When Ti2HgC2 in P4mm (-1.5% uniaxial strain along [110]) is calculated with LDA, the density of states within about 0.2 eV of the Fermi level is 0.281 states/eV per atom.
We ran r²SCAN+rVV10 on PbSi4CGe4 in Imm2 and found that its density of states within about 0.2 eV of the Fermi level is 0.131 states/eV per atom.
We ran r²SCAN+D3(BJ) on In2GaSe2S2 in P3m1, #156 (at 2 GPa) and found that its density of states within about 0.2 eV of the Fermi level is 0.446 states/eV per atom.
We ran PBE on ordered W0.25Mo0.75N in P2/m, #10 (+1% axial strain in the [010] direction) and found that its density of states within about 0.2 eV of the Fermi level is 0.429 states/eV per atom.
When fluorite-type CoSi2 in Fm-3m, #225 is calculated with r2SCAN, the density of states within about 0.2 eV of the Fermi level is 0.329 states/eV per atom and the mean Fermi velocity is 7.811 10⁵ m/s.
We ran PBEsol on a sheet of TaRe2S5Se (remark: doubtful: the average over energy may be far from the value at the Fermi level itself, and can even change the other way) and found that its density of states within about 0.2 eV of the Fermi level is 0.397 states/eV per atom.
We ran LDA on MoVS2Se2 in P-6m2 (+2.4% biaxial strain in the (0001) plane) and found that its density of states within about 0.2 eV of the Fermi level is 0.557 states/eV per atom, its largest spin moment on one atom is 0.007 μB and its spin polarisation near the Fermi level is -16.34 %.
When ordered Sn0.5Ge0.5As in I-42d, #122 is calculated with PBEsol, the density of states within about 0.2 eV of the Fermi level is 0.306 states/eV per atom.